{"compound": "(110)-oriented La₃AuGa₂ surface", "space_group": "P4/mmm", "system": "10.6 Å thin film", "method": "r2SCAN meta-GGA", "work function [eV]": 2.81}
{"compound": "Hf₂PSe₂", "space_group": "R-3m", "method": "DFT-LDA", "density of states within about 0.2 eV of the Fermi energy [states/eV per atom]": 0.298}
{"compound": "(010)-oriented Sc₆O₅ surface", "space_group": "C2/m", "system": "14.1 Å thin film", "method": "HSE06 hybrid DFT", "density of states within about 0.2 eV of the Fermi energy [states/eV per atom]": 0.414}
{"compound": "Cu₃Si", "space_group": "Pmmn", "system": "Cu-site Fe (site 1 of 2), 1-in-24 replacement", "method": "HSE06 hybrid DFT", "density of states within about 0.4 eV of the Fermi energy [states/eV per atom]": 0.217, "spin polarization ratio near the Fermi energy [%]": -1.56, "total spin magnetic moment of the cell [Bohr magnetons]": 2.683, "largest on-site spin moment [Bohr magnetons]": 2.810}
{"compound": "Mg2GeO4", "space_group": "Pbam", "system": "(010) surface, 18.0 Å film", "method": "TASK", "conduction band minimum below the vacuum level [eV]": 1.20}
{"compound": "WSi₄C₅", "space_group": "R3m", "system": "W-site Nb, 1-in-4 replacement", "method": "r2SCAN+SOC", "substitution energy E_sub [eV]": -1.01}
{"compound": "CoCr₂Te₄", "system": "slab cut parallel to the (001) plane, ≈12-Å-thick layer, indices in the ordered crystal's lattice basis", "method": "MVS", "work function [eV]": 4.89}
{"compound": "Sr2H2BrI", "space_group": "P4mm", "system": "Se substituting for I, 1 in 8", "method": "r2SCAN meta-GGA", "a-axis length [Å]": 4.254, "c [Å]": 8.012, "average distance from the dopant site to its 18 nearest neighbors [Å]": 3.772, "relative variation of the volume per atom [%]": -0.659}
{"compound": "SrInN", "system": "slab cut parallel to the (100) plane, about 10 Å thick, orientation given in the ordered crystal's axes, with thallium in place of the outermost indium", "method": "DFT (PBEsol)", "average nearest-neighbor distance ⟨dNN⟩ [Å]": 2.215, "height difference Δz between the highest and lowest atoms [Å]": 8.166, "nearest-neighbor distance between a substituted site and the rest of the film [Å]": 2.103}
{"compound": "(110)-oriented MgAuBiTe₃ surface", "space_group": "P2₁/m", "system": "7.8 Å thin film", "method": "HSE12s", "calculated direct band gap [eV]": 1.599}
{"compound": "Ba3Bi4O12", "space_group": "Im-3", "system": "neutral Bi interstitial, 38-atom cell, from the pure elements", "method": "rev-vdW-DF2", "remark": "doubtful: it includes the strain energy of another functional's geometry", "formation energy E_f [eV]": -3.36}
{"compound": "YSc₆Se₇S", "space_group": "P1", "system": "two solute atoms near each other", "method": "r2SCAN meta-GGA", "density of states within about 0.4 eV of the Fermi energy [states/eV per atom]": 0.436, "pair interaction energy (negative = attractive) [eV]": 0.264}
{"compound": "La2Zn4InGa3", "space_group": "P-4m2", "method": "r2SCAN meta-GGA", "density of states within about 0.4 eV of the Fermi energy [states/eV per atom]": 0.275}
{"compound": "Ag₅SnP₂Se₈", "space_group": "P1", "system": "middle one of the dopant pairs", "method": "HSE06 hybrid DFT", "calculated largest energy gap near the Fermi level [eV]": 1.393, "calculated occupied-unoccupied gap [eV]": 1.393}
{"compound": "NbTi₂Mo₂S₁₀", "space_group": "Cm", "system": "2D slab, N = 2 layers", "method": "HSE03", "calculated band-gap energy [eV]": 0.00}
{"compound": "(100)-oriented LaYBi surface", "space_group": "P4/nmm", "system": "11.5 Å thin film", "method": "r2SCAN meta-GGA", "density of states within about 0.2 eV of the Fermi energy [states/eV per atom]": 1.169}
{"compound": "(110)-oriented cubic Mn₂FeGa surface", "system": "8.0 Å thin film", "method": "BEEF-vdW", "remark": "doubtful", "work function [eV]": 4.76}
{"compound": "MgTi₂Pd₉", "space_group": "P4/mmm", "system": "neutral Pd vacancy (site 1 of 4), 48-atom supercell", "method": "HSE06 hybrid DFT", "density of states within about 0.4 eV of the Fermi energy [states/eV per atom]": 0.318}
{"compound": "(100)-oriented CaPd₂In₇ surface", "space_group": "I4/mmm", "system": "6.9 Å thin film", "method": "r2SCAN meta-GGA", "average nearest-neighbor distance ⟨dNN⟩ [Å]": 2.839, "z_max − z_min of the slab's atomic positions [Å]": 5.036, "min. internuclear distance [Å]": 2.658}
{"compound": "(11-20)-oriented hexagonal Ho₂O₃ surface", "system": "5.4 Å thin film", "method": "DFT (PBEsol)", "remark": "not the ground state", "net magnetic moment μ [Bohr magnetons per atom]": 1.60}
{"compound": "CaZnSi", "space_group": "P63/mmc", "method": "r2SCAN-L", "remark": "doubtful: the average over energy may be far from the value at the Fermi level itself, and can even change the other way", "density of states within about 0.4 eV of the Fermi energy [states/eV per atom]": 0.258}
{"compound": "(11-20)-oriented VGaO₂ surface", "space_group": "R-3m", "system": "8.3 Å thin film", "method": "r2SCAN+rVV10", "density of states within about 0.2 eV of the Fermi energy [states/eV per atom]": 0.285}
{"compound": "Co₃PdZr₂Si₄", "space_group": "C222", "method": "MS-B86bl", "mean atomic volume [Å^3/atom]": 13.9}
{"compound": "RbSrCl2Br", "space_group": "P4/mbm", "system": "(100) surface, 7.6 Å film", "method": "WC", "conduction band minimum below the vacuum level [eV]": 2.09}
{"compound": "In₄P₂AsSb", "space_group": "P3m1", "system": "In-site Zn (next to 3 P and 1 Sb), 1-in-16 replacement", "method": "r2SCAN meta-GGA", "a-axis length [Å]": 4.265, "c [Å]": 14.27, "average distance from the dopant site to its 4 nearest neighbors [Å]": 2.517, "relative variation of the volume per atom [%]": -2.025}
{"compound": "(110)-oriented Ru₄Pt₃ surface", "space_group": "I4/mmm", "system": "5.7 Å thin film", "method": "r2SCAN meta-GGA", "average nearest-neighbor distance ⟨dNN⟩ [Å]": 2.591, "z_max − z_min of the slab's atomic positions [Å]": 3.786, "min. internuclear distance [Å]": 2.520}
{"compound": "TiTa2NbO8", "space_group": "Pmm2", "method": "DFT (PBEsol)", "formation energy [eV/atom]": -2.66}
{"compound": "Ti6NO", "space_group": "P-31c", "system": "neutral B interstitial, 64-atom cell, from the pure elements", "method": "DFT (PBEsol)", "formation energy E_f [eV]": -0.70}
{"compound": "Ba₄Co₃NiGa₈", "space_group": "Cm", "method": "PET-OMat-S (machine-learned potential)", "formation energy [eV/atom]": -0.30}
{"compound": "(001)-oriented NiWO₄ surface", "space_group": "P2₁/c", "system": "10.0 Å thin film", "method": "HSE06 hybrid DFT", "valence band maximum below the vacuum level [eV]": 8.04}
{"compound": "Zr₃GeO₈", "space_group": "I-42m", "system": "Zr-site Na (8-fold site), 1-in-6 replacement", "method": "mBEEF", "total spin magnetic moment of the cell [Bohr magnetons]": 3, "largest on-site spin moment [Bohr magnetons]": 0.591}
{"compound": "Sc₃Ir₂Ni", "space_group": "P-3m1", "system": "Ir-site Co (site 2 of 3), 1-in-12 replacement", "method": "r2SCAN+rVV10", "substitution energy E_sub [eV]": 1.66}